Calculated properties

* a-Si2N2O with mixed termination (1.7 NH2 + 3.4 OH + 3.4 NH per nm²), SiH3Cl adsorbed, 1.18 nm² cell: transition-state theory on optB88-vdW//r2SCAN+rVV10 (remark: not checked against measurements; one patch of a glass that a learned potential made; the slab has a lower form) Arrhenius activation energy of molecular desorption (250 °C) 0.39 eV, log10 of the rate constant of molecular desorption in s⁻¹ (150 °C) 11.1, log10 of the rate constant of molecular desorption in s⁻¹ (250 °C) 12.0, log10 of the rate constant of molecular desorption in s⁻¹ (350 °C) 12.6, log10 of the rate constant of molecular desorption in s⁻¹ (450 °C) 13.0
* B-Ta2O5 (space group #15), interstitial Cr atom: HSE distance from the Cr atom to its nearest neighbour, O (charge +6) 1.62 Å, distance from the Cr atom to its nearest neighbour, O (charge +5) 1.65 Å, distance from the Cr atom to its nearest neighbour, O (charge +4) 1.76 Å, distance from the Cr atom to its nearest neighbour, O (charge +3) 1.93 Å, distance from the Cr atom to its nearest neighbour, O (charge +2) 1.95 Å, distance from the Cr atom to its nearest neighbour, O (charge 0) 1.96 Å
* TaSi2 (space group P6422), (10-10) surface, outer planes as cut: Si2/Ta/Si2/Si at depths of 0.0/0.7/1.3/2.0 Å: r2SCAN+rVV10//rev-vdW-DF2 (remark: not checked against measurements) work function 4.8 eV; vs measured: TaSi2 (P6222): work function = 4.71 eV (298 K)
* single Au atom on freestanding pristine graphene: r2SCAN+rVV10 (remark: not checked against measurements) barrier to pass through the sheet from where it lands 10.53 eV
* W(110)/a-Al2O3/W(110) stack with 6.2 extra O atoms per nm², Al atom (bonded to 3 O at 1.79 to 1.93 Å and 2 W at 2.62 to 2.73 Å; 2.1 Å into the amorphous Al2O3 from the electrode's outer plane) in a stack: LAK ΔSCF on r2SCAN geometries (remark: atoms' shifts narrowly missed their lab check; one small model of the interface; the stack has a lower, rebuilt form; the oxide's binding energies are probably too high) core-level Al 2p binding energy (from the Fermi level, calibrated to one measured line) 73.85 eV
* gas-phase reaction Sn(acac)2 + H2O → Sn(OH)(acac) + Hacac, acac: acetylacetonato: PBE0-D3(BJ) magnitude of the transition state's imaginary frequency 76 cm-1, O-H distance in the transition state (breaking bond) 1.564 Å, Sn-O distance in the transition state (breaking bond) 4.077 Å, O-H distance in the transition state (forming bond) 1.016 Å, Sn-O distance in the transition state (forming bond) 2.078 Å
* cubic Sc2O3 (space group #206), Zr-for-Sc substitution, in its lowest form at each charge: DD-r2SCAN (remark: not checked against measurements) lowest principal value of the elastic dipole (positive if it expands the crystal) (charge -1, Fermi level at the valence band top) 5.1 eV, middle principal value of the elastic dipole (positive if it expands the crystal) (charge -1, Fermi level at the valence band top) 7.5 eV, highest principal value of the elastic dipole (positive if it expands the crystal) (charge -1, Fermi level at the valence band top) 9.7 eV
* gaseous RhF(NH2)⁺, triplet, cation of: amidofluororhodium: B2GP-PLYP-D3(BJ)//ωB97X-D3(BJ) (remark: the singlet is spin-contaminated, so the true gap may differ much; a ground state's spin is unsure; spin-contaminated) electronic energy of the singlet relative to the triplet 0.14 eV
* change from octahedral [ZnF2(H2O)4] (S = 0) to trigonal bipyramidal [ZnF2(H2O)3] (S = 0) in aqueous medium, balanced by liquid water: ωB97M-V/SMD//B3LYP-D4 with no outer waters (remark: not checked against measurements) standard Gibbs energy change at 25 °C -5.4 kJ/mol
* otherwise clean Si(001) 2×1 surface with one C atom in the nearest equivalent outermost-layer site not bonded to the site, reaction SiH2Cl* → SiHCl* + H* (decomposition of an adsorbed fragment; the group's H moves to a surface Si atom that is three or more bonds from its site, and its Si atom bonds to a surface C atom that is two bonds from its site) at the two atoms of one dimer (Si-SiH2Cl and Si-Cl), 2.36 nm² cell: rev-vdW-DF2//r2SCAN+rVV10 (remark: not checked against measurements; the reference surface relaxed to a lower form) reaction energy -0.37 eV, reaction energy (to the product, at the best site found) -0.66 eV
* polar orthorhombic Pca2₁ ZrO2 with Al on an Zr site paired with a vacant O site at the 180° domain wall on (100), with the tetragonal pattern reversed and the polar layers in register, charge +1, defect at (0, 0, 0) and (-0.25, -0.25, 0.25) of the non-polar parent's cell, 3-fold O site, one defect per 51 Å² of wall, wall moving with oxygen crossing the cation plane: r2SCAN+rVV10 (remark: not checked against measurements; the wall slides freely from some places; uncorrected for its images' field, which can attract the wall) highest overall climb for the wall to pass the defect (easier direction) 0.838 eV, highest overall climb for the wall to pass the defect (harder direction) 0.998 eV
* (La,Gd):Hf0.5Zr0.5O2, tetragonal P42/nmc, 3.12% La plus 3.12% Gd cation-site substitution with compensating vacancies on 1.56% of O sites, stress-free, one quasi-random Hf15Zr15LaGdO63 cell: GGA-PBEsol (remark: not checked against measurements; the tetragonal cell is distorted, and is tetragonal only on average; 4f levels left out) calculated band gap (counting any defect levels) 4.0 eV
* freestanding AlN thin film with (11-20) orientation and 10 cation layers derived from the wurtzite structure (P63mc), bare: one-shot HSE06 on r2SCAN+rVV10 orbitals and geometries (remark: not checked against measurements; the k-mesh can miss a band edge) electron affinity (from the bulk band edge, mean of both faces) 1.19 eV
* entrance-channel complex of the gas-phase ZrCl4 + SiCl3 → ZrCl3 + SiCl4 abstraction, doublet: r2SCAN-D4//ωB97X-D3(BJ) (remark: not checked against measurements) enthalpy at 298 K relative to the separated reactants -20.3 kJ/mol
* m-HfO2, interstitial H atom next to an interstitial N atom, in its lowest form at each charge: HSE (remark: the pair may not be bound; the supercell may bias an open shell's anisotropy; not checked against measurements) change in formation energy at a hydrostatic volume change of -1.5% (charge +3, Fermi level at the valence band top) 133 meV, change in formation energy at a hydrostatic volume change of +1.5% (charge +3, Fermi level at the valence band top) -176 meV, change in formation energy at -2% biaxial strain in the (001) plane (charge +3, Fermi level at the valence band top) 117 meV, change in formation energy at +2% biaxial strain in the (001) plane (charge +3, Fermi level at the valence band top) -252 meV, change in formation energy at -1% strain under uniaxial stress along [100] (charge +3, Fermi level at the valence band top) -16 meV, change in formation energy at +1% strain under uniaxial stress along [100] (charge +3, Fermi level at the valence band top) 8 meV
* Al(C2H5)2* + IrF6* → Al(C2H5)2F* + IrF5* on IrAl(110) (Al/Ir termination): rev-vdW-DF2 Ir-F distance in the transition state (breaking bond) 2.65 Å, Al-F distance in the transition state (forming bond) 4.24 Å, magnitude of the transition state's imaginary frequency (rigid slab) 134 cm-1, net Bader charge on the adsorbate in the transition state -1.61 e, zero-point correction to the forward barrier -0.12 eV
* diamond cubic Si (space group #227), monovacancy, net spin 0 μB at charge 0 and 1 μB at charge -1: DD-r2SCAN (remark: the spin is unsure; a lower electronic state was found; such barriers missed their lab check, and real ones can be far lower) Marcus capture barrier (electron capture at charge 0) 0.09 eV, Marcus capture barrier (hole capture at charge -1) 0.43 eV
* wurtzite GaN (space group #186), Ga vacancy next to a N vacancy, charge +3, spin 3/2, about Cs symmetry, nucleus: Ga with 4 N at 1.93 to 1.94 Å, 1.94 Å from the atom with the most spin, mean of 2 alike, the lower in isotropic coupling's size of 2 such: HSE (remark: a state with opposed spins is lower; the ground state is unsure; the sign means little, as η is near 1) quadrupole coupling eQVzz/h of ⁶⁹Ga -9.24 MHz, field-gradient asymmetry η 0.93
* reaction of adsorbed H2 with adsorbed O to give adsorbed OH and adsorbed H on Ru(10-15) pre-covered with 8.9 O atoms per nm², 1.35 nm² cell: harmonic transition-state theory on RPBE//rev-vdW-DF2 (remark: the layer rearranges into a higher form than its reference, and a lower one may exist; the search may have missed a lower arrangement of the layer) log10 of the forward rate constant in s⁻¹ (200 °C, per site at unit coverages) 8.4, log10 of the forward rate constant in s⁻¹ (300 °C, per site at unit coverages) 9.0, log10 of the forward rate constant in s⁻¹ (400 °C, per site at unit coverages) 9.5, log10 of the backward rate constant in s⁻¹ (300 °C, per site at unit coverages) 1.1
* α-cristobalite SiO2(101) surface with 4.9 single silanol groups per nm², C atom (in C6H17HfN2; bonded to 3 H and N; 3.9 Å above the adsorbate-free surface's top heavy atom) of the adsorbed product of the step O-Hf(NEtMe)3* + H2 → O-HfH(NEtMe)2* + HNEtMe (earlier: Hf(NEtMe)4 binds at O-H and loses NEtMe as HNEtMe), coverage 0.61 per nm²: HSE06 ΔSCF on r2SCAN+rVV10 geometries (remark: not checked against measurements; the product may have lower forms) core-level C 1s binding-energy shift (relative to C bonded to 3 H and N in gaseous Hf(NEtMe)4) -0.06 eV
* reaction of adsorbed SiCH3 with adsorbed H to form adsorbed CH4 and adsorbed Si on Si-terminated PtSi(011) (indexed with b < a < c): harmonic transition-state theory on RPBE//rev-vdW-DF2 log10 of the forward rate constant in s⁻¹ (200 °C, per site at unit coverages) -8.7, log10 of the forward rate constant in s⁻¹ (300 °C, per site at unit coverages) -4.9, log10 of the forward rate constant in s⁻¹ (400 °C, per site at unit coverages) -2.3, log10 of the backward rate constant in s⁻¹ (300 °C, per site at unit coverages) -2.4
* GaF3(01-12), fivefold site, ligand transfer F* + SiCl2(CH3)2 → Cl* + SiFCl(CH3)2, which hands Cl to a top Ga atom (originally bonded to 5 F), 2.01 nm² cell: transition-state theory on HSE06-D3(BJ)//r2SCAN+rVV10 (remark: r2SCAN+rVV10 missed its lab check on barriers) log10 of the rate of crossing the barrier in s⁻¹ (from the gas at 1 Torr, per free site, 250 °C) 3.9, log10 of the rate of crossing the barrier in s⁻¹ (from the gas at 1 Torr, per free site, 350 °C) 3.3, log10 of the rate constant of crossing the barrier in s⁻¹ (from the adsorbed state, 150 °C) 6.4, log10 of the rate constant of crossing the barrier in s⁻¹ (from the adsorbed state, 250 °C) 7.5, log10 of the rate constant of crossing the barrier in s⁻¹ (from the adsorbed state, 350 °C) 8.3
* CH3 overlayer on C54 TiSi2(131) (mixed Si/Ti termination, a < b < c), 1.11 nm² cell: r2SCAN+rVV10//rev-vdW-DF2 (remark: not checked against measurements; the surface itself rearranges) mean adsorption energy per adsorbate (negative if bound) (10.0 per nm²) -1.83 eV, mean adsorption energy per adsorbate (negative if bound) (10.9 per nm²) -1.68 eV
* MoP (molybdenum phosphide) (space group #187), substrate-free layer, 1.75 nm thick, parallel to the (0001) plane, 11 atomic layers, both faces P-terminated, 300 K, current along [11-20]: r²SCAN (remark: not checked against measurements) ballistic conductance per width 11.2 G₀/nm, ballistic conductance per cross-sectional area 0.496 ×10¹⁵ S/m², ratio to the bulk's ballistic conductance per area 0.827, ratio to the bulk's conductivity (at the same constant relaxation time) 0.524
* Te_Mo defect in a free-standing 2H-MoTe2 monolayer: dielectric-dependent range-separated hybrid r2SCAN (remark: such values missed their lab check) transition level above valence band (0/-1) 1.07 eV, transition level below conduction band (0/-1) 0.83 eV, transition level relative to the vacuum level (0/-1) -4.33 eV
* Si–Si bond cleavage by water in the Si cluster model Si(OH)3-SiH3 in the aqueous phase, 2 further explicit waters, in pure water, associative path: ωB97M-V/SMD//B3LYP-D4 (remark: this method missed its lab check; a structure keeps a stray imaginary mode) electronic energy of the third intermediate relative to the separated reactants (with the bond broken and a new group on the center) 50.8 kJ/mol
* Cr2O3(s) (space group R-3c), etch reaction 1/2 Cr2O3(s) + 3 Hhfac(g) → Cr(hfac)3(g) + 1.5 H2O(g): r2SCAN+rVV10 overall reaction energy per atom removed -0.72 eV
* N diffusion into the Ni/Si-terminated NiSi(111) surface, axes b < a < c, the most weakly bound atom of an adsorbed layer of 10.4 N atoms/nm² (8 per cell), with the others left on the surface, from its most stable site up to 2.15 Å deep to that 2.15 to 4.3 Å deep: RPBE on rescaled rev-vdW-DF2 geometries (remark: not checked against measurements; a whole plane shifted sideways, so it may depend on the slab's size; metastable, as a structure with a displaced host atom lies lower) overall barrier (without zero-point energy) 1.81 eV
* gas-phase dissociative electron attachment e⁻ + In(NHMe) → In⁻ + NHMe: B2GP-PLYP-D3(BJ)//ωB97X-D3(BJ) (remark: not checked against measurements; an atom's spin-orbit lowering may be too small) thermochemical threshold energy at 0 K 2.52 eV
* the reaction CHOH* → CH* + OH* on Si-terminated hexagonal MoSi2(10-11): r2SCAN+rVV10//rev-vdW-DF2 (remark: the same calculation in rev-vdW-DF2 missed its lab check) activation barrier from the adsorbed reactant 0.38 eV
* the gas-phase dissociation GeEtCl⁻ → GeEt⁻ + Cl: ωB97M-V//ωB97X-D3(BJ) (remark: not checked against measurements) dissociation energy at 0 K 4.44 eV
* Ca-doped polar orthorhombic ZrO2 (Pca2₁) with Ca on 3.12% of cation sites and charge-compensating vacancies on 1.56% of O sites, stress-free, one quasi-random Zr31CaO63 cell: r2SCAN+rVV10 (remark: not checked against measurements) mean optical permittivity 4.99